Calculated properties

crystal  symmetry  case  experiment  method  remark  result
TlIn9Sn2 intermetallic  P6/mmm, hexagonal  -  -  r2SCAN+rVV10  -  calculated density 7.70 g/cc; E_hull (compound itself excluded from the hull) 37 meV atom⁻¹; energy of cohesion 2.73 eV per atom; N(EF) 0.43 per eV per atom
Lu3Tl intermetallic  P63/mmc, hexagonal  (10-10)-oriented surface  -  r²SCAN  -  surface formation energy 0.98 J m-2
praseodymium copper sulfide PrCuS2  P21/c, monoclinic  -  -  r2SCAN+rVV10, without spin-orbit coupling, at 300 K  -  DOS effective mass of electrons mde 0.52 mₑ; hole DOS mass 0.89 mₑ
BaBe2Si2O7  Pmn21  -  BaBe2Si2O7 (barylite): density = 4.027 g/cm³  r²SCAN  -  calculated density 4.01 g/cc; E_hull (compound itself excluded from the hull) -39 meV atom⁻¹; energy of cohesion 6.40 eV per atom
silver zinc aluminum telluride AgZn2AlTe4  I-42m, tetragonal  -  -  r2SCAN+rVV10  -  E_form -0.46 eV per atom
neodymium osmium telluride Nd6OsTe2  P-62m, hexagonal  -  -  r2SCAN+rVV10  -  calculated density 8.38 g/cc; E_hull (compound itself excluded from the hull) -1 meV atom⁻¹; N(EF) 0.78 per eV per atom
Zn5SeS4  I-4, tetragonal  -  -  r2SCAN+rVV10  -  net magnetic moment μ 0.00 μB/atom
Ag2HgSnSe3S  Cm, monoclinic  -  -  r2SCAN+rVV10  -  E_form -0.27 eV per atom
calcite-type manganese(II) carbonate (10-14)  -  -  -  r2SCAN+U+rVV10  -  surface formation energy 0.67 J m-2
Nb5Si3 (pentaniobium trisilicide)  I4/mcm, tetragonal  (1 0 2)-oriented surface  -  r²SCAN  -  work function 4.14 eV
Sr16Cr7VSb8O48  I4/m, tetragonal  -  -  r2SCAN+U  -  cell volume per atom 12.3 Å^3/atom
BaPd2Zn2 intermetallic  Fddd, orthorhombic  (1 1 1)-oriented surface  -  r²SCAN  on (111), S next to Ba and Pd, H to Pd  r2SCAN energy of H2S fragments coadsorbed on neighboring sites -1.67 eV
Ca2MgCu2 intermetallic  P4/mbm, tetragonal  -  -  r2SCAN+rVV10  -  calculated density 3.37 g/cc; E_hull (compound itself excluded from the hull) 33 meV atom⁻¹; energy of cohesion 2.97 eV per atom; N(EF) 0.53 per eV per atom
KBa3LaIn4Bi5  Pc, monoclinic  -  -  r2SCAN+rVV10  -  net magnetic moment μ 0.00 μB/atom
titanium tantalum carbide TiTaC2  R-3m, rhombohedral  (10-14)-oriented surface  -  RPBE  -  DFT-RPBE adsorption energy E_ads of N 0.47 eV
scandium magnesium oxide Sc3MgO  Pm-3m, cubic  (1 0 0)-oriented surface  -  r²SCAN  on the Sc2O side of (100), next to Sc  r2SCAN E_act for NH3_ads dissociation 0.56 eV; r2SCAN energy of NH3 fragments coadsorbed on neighboring sites -2.75 eV; r2SCAN TS energy for NH3 dissociation relative to the gas-phase molecule and clean surface -0.317 eV